First-principles data

Task: estimate the rev-vdW-DF2 result for SiF2* ⟶ SiF* + F* on the Si-terminated ZrSi2(021) surface (c < a < b) (remark: this method missed its lab check; the barrier may be too low, as DFT didn't follow the whole path).
Answer: Ea from the adsorbed reactant 0.60 eV and Ea,app (from the gas-phase reactant) -1.49 eV

Q: What does ωB97M-V/SMD//B3LYP-D4 give for the aqueous cleavage of the Si-Ge bond of SiH2-Ge on an edge of a ten-atom cage cut from silicon and capped with H, as on a (100) face, with Si elsewhere (a cluster model of SiGe) by water (3 additional explicit water molecules, pure water, associative pathway, not the lowest one found) (remark: this method missed its lab check; rough, as a constrained structure stands in for a saddle; a structure keeps a stray imaginary mode; ωB97M-V's barriers for Ge and SiGe are far above those from measured etch rates)?
A: The ΔG‡ at 25 °C (maximum rise in G from the reactants or any prior minimum) is 102.4 kJ mol⁻¹.

Q: What does rev-vdW-DF2//r2SCAN+rVV10 give for GaN(0001) after 1.9 HCl per nm² adsorb on a surface having three Ga–OH and one Ga–H2O per four top-layer Ga atoms (surface area of 1.05 nm² per cell) (remark: a rebuilt layer, which a real surface needn't reach; the polar slab has an unscreened field; the starting surface has a lower form)?
A: The modification-induced vacuum level shift, measured against the potential deep inside the slab is 0.40 eV.

Task: estimate the PW6B95-D3(BJ)//ωB97X-D3(BJ) result for MoF6 + CH3CH2OH → Mo(CH3CH2O)F5 + HF (gas-phase protonolysis) (remark: the same calculation in ωB97M-V missed its lab check on transition metals' reaction enthalpies).
Answer: enthalpy change from reactants to products at 298 K -43.0 kJ mol⁻¹

Task: estimate the HSE06 ΔSCF on r2SCAN geometries result for a Ga atom (with a share of the trapped electrons; neighbours O at 1.82, 1.85 and 1.88 Å; nearest metal In at 2.69 Å; 4.02 Å from the defect) at interstitial H (charge -1; as a hydroxyl; nearest metals In at 2.6 Å, In at 2.6 Å, In at 2.8 Å, In at 2.9 Å and Zn at 2.9 Å) in a-InGaZnO (In:Ga:Zn = 10:1:1) (remark: not checked against measurements; a learned potential made the glass; metals trap two of the electrons, and in HSE06 such forms are almost never as stable as charge +1; includes a lasting rearrangement of the glass; without the cell's charged background, about 0.2 eV higher per unit of positive charge).
Answer: Ga 2p XPS binding energy shift vs. the mean over Ga atoms in the defect-free film -0.37 eV

Q: What does HSE06 give for the S_O–Ti_Hf center in monoclinic hafnium oxide (P2_1/c, monoclinic) (charge +1, spin 1/2, on the O site with 3 Hf at a mean 2.08 Å, about C1 symmetry, nucleus: Ti with 6 O at 1.87 to 2.45 Å and 1 S at 2.32 Å, part of the defect, 2.32 Å from the atom with the most spin) (remark: not checked against measurements; this charge is never the stable one)?
A: The CQ(⁴⁷Ti) is -36.8 MHz and the quadrupole asymmetry parameter is 0.60.

Task: estimate the ωB97M-V/C-PCM//B3LYP-D4 result for the aqueous cleavage of the Si-O bond of Si(OH)2-O in the ring Si(OH)2O(SiH2O)4 (a cluster model of SiO2) by HF with H3PO4 (3 extra explicit H2O, [preassociated etchant] = 1 M, associative mechanism) (remark: this method missed its lab check).
Answer: ΔG‡ at 25 °C (maximum rise in G from the reactants or any prior minimum) 46.9 kJ mol⁻¹ and common logarithm of the transition-state theory (TST) rate per bond per second with 1 molar pre-associated etchant at 25 °C 4.6

Q: What does LDA give for a bilayer of PtSSe (Se-Pt-S from the bottom) on SnS2 in AbC CaB stacking (sites lettered from the bottom, anions in capitals, strained to a common lattice) (remark: not checked against measurements)?
A: The relative energy with respect to AbC AbC stacking is 87.73 meV per unit cell, the vertical separation between the closest atomic planes of neighboring layers is 3.666 Å and the electrostatic potential offset between vacuum plateaus (top minus bottom) is -739.1 mV.

Q: What does r2SCAN with semicore states give for a Ga atom (bonded to 4 O at 1.84 to 1.91 Å) in amorphous In-Ga-Zn oxide (In:Ga:Zn = 1:4:1) (defect-free, quenched sample 5) (remark: such values missed their lab check; a learned potential made the glass)?
A: The ⁷¹Ga QCC (C_Q) is -15.6 MHz.

Task: estimate the r²SCAN result for an H atom (neighbours In at 1.82 Å (which has 4 O), Zn at 1.93 Å (3 O), Zn at 2.22 Å (4 O); nearest O at 2.58 and 2.73 Å) at an O vacancy holding two H (charge 0; as two H on metals; the missing O was bonded to 1 In and 3 Zn; nearest metals In at 2.0 Å, Zn at 2.1 Å, Zn at 2.1 Å, Zn at 2.3 Å and In at 3.3 Å) in amorphous In-Zn oxide (In:Zn = 1:3) (remark: such values missed their lab check, which had only other elements; a learned potential made the glass).
Answer: ²H quadrupole coupling C_Q (eQV_zz/h) 0.046 MHz and η (EFG) 0.52

Q: What does r²SCAN give for a Zn atom (with a share of the trapped electrons; neighbours O at 1.98 and 2.07 Å; H at 1.69 Å; nearest metal Ga at 2.58 Å; 1.67 Å from the defect) at an O vacancy with one H 2.9 Å away (charge -1; as H on metal; the missing O was bonded to 1 Ga and 3 Zn; the metals nearest to the vacant site are Zn at 1.7 Å, Ga at 1.7 Å, Zn at 1.7 Å, Zn at 2.6 Å and Zn at 2.9 Å) in a-InGaZnO (In:Ga:Zn = 1:3:6) (remark: such values missed their lab check; a learned potential made the glass; metals trap two of the electrons, and in HSE06 such forms are almost never as stable as charge +1)?
A: The ⁶⁷Zn NMR quadrupolar coupling parameter C_Q is 16.7 MHz and the η (EFG) is 0.61.

Task: estimate the r2SCAN ΔSCF result for the Sr_Hf–Y_Hf center in HZO (Pc, monoclinic) (polar orthorhombic phase, Hf and Zr in alternate (001) planes, charge -1, atom: Y with 8 O at 2.11 to 2.61 Å, part of the defect) (remark: such values missed their lab check, which had only other elements).
Answer: Y 3d XPS chemical shift vs. Y on the Hf site (q = -1) 0.10 eV, Y 3d initial-state CLS vs. Y_Hf (q = -1) 0.10 eV and final-state component of the Y 3d CLS (vs. Y_Hf with q = -1) 0.00 eV

Task: estimate the HSE06 result for the Cl_O–Nb_Zr center in monoclinic zirconia (charge 0, spin 1, on the O site with 3 Zr at a mean 2.09 Å, about C1 symmetry, nucleus: Cl with 1 Nb at 2.36 Å, 2 Zr at 2.44 to 2.62 Å and 3 O at 2.65 to 2.71 Å, part of the defect, 2.36 Å from the atom with the most spin) (remark: the isotropic part lacks core polarization; in a test radical the isotropic part was over 25% off the all-electron value).
Answer: ³⁵Cl principal hyperfine coupling constant of smallest magnitude -1.27 MHz, ³⁵Cl HFC tensor principal component (intermediate in magnitude) -1.97 MHz and chlorine-35 hyperfine interaction principal value of greatest magnitude -4.85 MHz

Q: What does HSE06 give for the In_Ga–S_O center in beta-gallium oxide (charge +1, spin 1/2, on the O site with 3 Ga at a mean 1.91 Å and the Ga site with 6 O at a mean 2.00 Å, about C1 symmetry, nucleus: Ga with 6 O at 1.92 to 2.06 Å, 3.17 Å from the atom with the most spin) (remark: this charge is never the stable one; the isotropic part lacks core polarization)?
A: The ⁶⁹Ga isotropic hyperfine coupling is -27.3 MHz and the Ga-69 dipolar hyperfine constant A_dip (A∥ = A_iso + 2A_dip) is -0.48 MHz.

Task: estimate the TASK on r2SCAN geometries result for hexagonal AlN (P63mc) with S substituting for 6.25% of the N atoms (3.0×10²¹ cm⁻³) (periodic dopants in charge state q = 0, undoped lattice parameters from r2SCAN, w/o SOC) (remark: not checked against measurements; one dopant per cell can't show mixed charge states).
Answer: free-carrier-to-dopant ratio n_free/N_dop (carriers in host bands) 0.00

Q: What does HISS give for N on O's site near the interface of SiO2 on the polar faces of Al0.25Ga0.75N (5.6 Å into the amorphous SiO2 from interface 1, the metal face, (0001), of Al0.25Ga0.75N against SiO2, at a site bonded to 2 Si) (remark: one site in one model; the same calculation in HSE06 missed its lab check)?
A: The effective correlation energy U (negative for negative-U behavior), charge state 0 is 2.19 eV.

Task: estimate the rev-vdW-DF2 on r2SCAN+rVV10 geometries result for the reaction Si-O + HCl → Si-Cl + H-O of one molecule with one Si-O bond in compacted SiO2 glass (for one 1.65 Å Si–O bond selected for low product energy, attacked Si coordinated by 4 O, leaving O by 2 Si, Si–O–Si angle 123°) (remark: the same calculation in r2SCAN+rVV10 missed its lab check on reaction energies; the glass is a bond-switching model).
Answer: ΔEr with respect to the isolated gas molecule and the empty glass host (exothermic if < 0) -0.04 eV

Task: estimate the r2SCAN+rVV10 result for one Kr atom in HfAl2O5 (amorphous) (at one cell's bottleneck, in a ring of 1 Al, 4 Hf and 5 O atoms, centred 1.61 Å from the nearest atom of the undisturbed glass, closest contact Kr to Al 2.43 Å) (remark: not checked against measurements; a learned potential made the glass; bonds of the glass change; a lower path may be missing).
Answer: ETS − E_gas for permeation (TS: highest point of the easiest path through the glass, gas: free-gas reference state) 7.59 eV, energy barrier for diffusion along the easiest path through the glass (highest point minus lowest-energy site) 5.86 eV and ZPE-corrected minus uncorrected permeation barrier 0.03 eV

Task: estimate the r²SCAN result for an O atom (bonded to 3 In; 3.36 Å from the defect) at interstitial H (charge -1; as a hydroxyl; nearest metals In at 2.5 Å, In at 2.5 Å, In at 2.6 Å, In at 2.9 Å and In at 2.9 Å) in amorphous In-Zn mixed oxide with a molar In-to-Zn ratio of 5:1 (remark: not checked against measurements; a learned potential made the glass; the structure isn't a minimum in HSE06; it may ionize in a larger cell; metals trap two of the electrons, and in HSE06 such forms are almost never as stable as charge +1; includes a lasting rearrangement of the glass; without the cell's charged background, about 0.2 eV higher per unit of positive charge; with the core hole its sign may differ).
Answer: initial-state chemical shift of the O 1s binding energy from its mean in the defect-free film -0.24 eV and ΔEB(O 1s, initial state) with respect to the same site in the defect-free cell -0.28 eV

Task: estimate the r2SCAN+rVV10 result for the ligand transfer F* + HCl → Cl* + HF, which hands Cl to a top Sn atom (originally bonded to 6 F) on SnF4(001) (1.65 nm² cell).
Answer: bond distance of the new Cl–Sn bond in the final state 2.27 Å

Task: estimate the ωB97X-D3(BJ) result for gaseous Te(tBu)Cl⁺ (doublet, cation of: (tert-butyl)chlorotellurium).
Answer: zero-point vibrational energy (ZPVE) 3.348 eV

Task: estimate the r²SCAN result for the N_P–Si_Ga center in zinc-blende gallium phosphide (defect charge -1, Cs point symmetry).
Answer: defect bond length d_N-Si from a single-k-point calculation in the 64-site supercell 1.727 Å and total spin magnetic moment 0 μ_B

Q: What does r²SCAN give for (111) cleavage through a layer of substitutional Nb on Co sites in cobalt disilicide (Fm-3m, cubic) (CaF2-type structure, Nb areal density 2.05 nm⁻² or 1 per 4 in-plane primitive cells, neutral supercell, cut between layers spaced 1.53 Å, Si outermost on both faces, Nb residing on the relaxed cleaved surface)?
A: The net Bader charge of niobium is 0.90 e, the shortest Nb-Si interatomic distance is 2.566 Å and the vertical position of Nb with respect to the outermost host atom (positive outward) is -0.40 Å.

Task: estimate the PBEsol ΔSCF on r2SCAN+rVV10 geometries result for a Si atom (in SiH3; bonded to 3 H, and to Pt of the surface) of the adsorbed product of the step SiH4 → SiH3* + H* on clean Pt(111) surface (adsorbed at a surface density of 0.94 × 10¹⁴ per cm²) (remark: not checked against measurements; the program warned about the relaxation's electronic state; the product may have lower forms).
Answer: work-function-corrected Si 2p3/2 binding energy shift vs. Si with 4 bonded H neighbours in SiH4 vapour (Φ of the adsorbate-free surface added) -2.24 eV